- In3AlGa2Se6, sheet: revPBE+D3(BJ) (remark: doubtful: it includes the strain energy of another functional's geometry) energy of mixing from InGaSe2 and InAlSe2 as such sheets -2.690 meV/atom